First-principles data

r2SCAN molecular dynamics predicts that the recoil ejection of F from the surface of initially bare α-Al2O3(0001), then modified (added HF: 0.7 per nm²) (F recoil perpendicular to and away from the surface, outermost site, 1 F–Al surface bond, cell area 1.37 nm², 0 K) (remark: not checked against measurements; the fragment may still share charge with the slab where its flight was stopped) has an outward E_kin of F after escape (estimate for 8.389 eV recoil) of 0.38 eV. r2SCAN molecular dynamics gives the recoil ejection of F from the surface of pristine W(110) after an uptake of 28.3 F atoms nm⁻² (F recoil perpendicular to and away from the surface, outermost site, 1 F–W surface bond, cell area 0.85 nm², 0 K) (remark: not checked against measurements) an outward E_kin of F after escape (estimate for 6.796 eV recoil) of 0.21 eV and an outward E_kin of F after escape (estimate for 9.292 eV recoil) of 2.75 eV. r2SCAN molecular dynamics predicts that the recoil ejection of F from the surface of initially clean asymmetric-dimer Ge(100)-p(2×2) with F added to a coverage of 6.3 × 10¹⁴ atoms/cm² (F recoil perpendicular to and away from the surface, outermost site, 1 F–Ge surface bond, cell area 1.28 nm², 0 K) (remark: not checked against measurements) has an outward E_kin of F after escape (estimate for 5.165 eV recoil) of 0.09 eV and an outward E_kin of F after escape (estimate for 6.809 eV recoil) of 1.93 eV.